ZnGeCl6 (C2) was studied in r2SCAN+D3(BJ), where its average interlayer distance d equals 5.788 Å.

A two-dimensional (2D) nanosheet of ordered BiSbS1.5Te1.5 was studied in PW91, where its E_vac − E_CBM equals 4.84 eV.

The (100) surface of HfTiO4 (I-4m2) (5.8 Å film) was studied in DFT (LDA), where its surface energy equals 1.12 J m-2.

Within PBE+D3(BJ), NbMoSe3Te (P3m1) is found to have a volume of 21.4 Å3/atom.